Simulation summary

formula; symmetry; method; result
trigonal Cl6CsSrY; P312; r²SCAN+rVV10; "electric field gradient Vzz at Cs -0.24 ×10²¹ V/m²; electric field gradient asymmetry η at the cesium nucleus 0.00; modulus of the cesium nuclear quadrupole coupling e²Qq/h 0.020 MHz; highest Cs NQR frequency 0.004 MHz; electric field gradient Vzz at Sr 1.86 ×10²¹ V/m²; electric field gradient asymmetry η at the strontium nucleus 0.00"
monoclinic AgCuSb2Se4; C2; r²SCAN+rVV10; "electric field gradient Vzz at Ag -7.63 ×10²¹ V/m²; electric field gradient asymmetry η at the silver nucleus 0.90; electric field gradient Vzz at Cu 3.04 ×10²¹ V/m²; electric field gradient asymmetry η at the copper nucleus 0.47; modulus of the copper nuclear quadrupole coupling e²Qq/h 16.2 MHz; highest Cu NQR frequency 8.38 MHz"
CsInPuSe3; P21/m; r²SCAN+rVV10; "electric field gradient Vzz at Cs 6.49 ×10²¹ V/m²; electric field gradient asymmetry η at the cesium nucleus 0.90; modulus of the cesium nuclear quadrupole coupling e²Qq/h 0.539 MHz; highest Cs NQR frequency 0.105 MHz; electric field gradient Vzz at In -6.86 ×10²¹ V/m²; electric field gradient asymmetry η at the indium nucleus 0.13"
orthorhombic BiCGaY4; Cmcm; r2SCAN; "electric field gradient Vzz at Ga -3.23 ×10²¹ V/m²; electric field gradient asymmetry η at the gallium nucleus 0.06; modulus of the gallium nuclear quadrupole coupling e²Qq/h 13.4 MHz; highest Ga NQR frequency 6.68 MHz; electric field gradient Vzz at C 1.08 ×10²¹ V/m²; electric field gradient asymmetry η at the carbon nucleus 0.15"
monoclinic B2Ba2KNaO6; C2/m; r2SCAN; "electric field gradient Vzz at B 2.62 ×10²¹ V/m²; electric field gradient asymmetry η at the boron nucleus 0.05; modulus of the boron nuclear quadrupole coupling e²Qq/h 2.57 MHz; highest B NQR frequency 1.29 MHz"
C8H12O6P2; P21/c; r²SCAN+rVV10; "electric field gradient Vzz at P -4.34 ×10²¹ V/m²; electric field gradient asymmetry η at the phosphorus nucleus 0.89"
tetragonal FeGeTa4; P4/mcc; r2SCAN; "electric field gradient Vzz at Ge 10.6 ×10²¹ V/m²; electric field gradient asymmetry η at the germanium nucleus 0.01; modulus of the germanium nuclear quadrupole coupling e²Qq/h 50.2 MHz; highest Ge NQR frequency 8.37 MHz"
hexagonal AlCu3Ti2; P63/mmc; r2SCAN; "electric field gradient Vzz at Ti 0.17 ×10²¹ V/m²; electric field gradient asymmetry η at the titanium nucleus 0.00; modulus of the titanium nuclear quadrupole coupling e²Qq/h 1.03 MHz; highest Ti NQR frequency 0.221 MHz; electric field gradient Vzz at Cu 0.89 ×10²¹ V/m²; electric field gradient asymmetry η at the copper nucleus 0.43"
monoclinic Ca3O6Se; P21/c; r2SCAN; "electric field gradient Vzz at Se 0.44 ×10²¹ V/m²; electric field gradient asymmetry η at the selenium nucleus 0.92"
triclinic AgScCr2O8·2H2O; P-1; r2SCAN; "electric field gradient Vzz at Ag 8.76 ×10²¹ V/m²; electric field gradient asymmetry η at the silver nucleus 0.45; electric field gradient Vzz at Sc -0.79 ×10²¹ V/m²; electric field gradient asymmetry η at the scandium nucleus 0.20; modulus of the scandium nuclear quadrupole coupling e²Qq/h 4.20 MHz; highest Sc NQR frequency 0.897 MHz"
La3Zn3Ge2SbO14; P321; r2SCAN; "electric field gradient Vzz at Sb -1.53 ×10²¹ V/m²; electric field gradient asymmetry η at the antimony nucleus 0.00; modulus of the antimony nuclear quadrupole coupling e²Qq/h 20.1 MHz; highest Sb NQR frequency 6.03 MHz"
monoclinic C4I2O4Ru; C2/c; r²SCAN+rVV10; "electric field gradient Vzz at Ru -5.60 ×10²¹ V/m²; electric field gradient asymmetry η at the ruthenium nucleus 0.31; modulus of the ruthenium nuclear quadrupole coupling e²Qq/h 62.3 MHz; highest Ru NQR frequency 18.4 MHz; electric field gradient Vzz at I 74.5 ×10²¹ V/m²; electric field gradient asymmetry η at the iodine nucleus 0.10"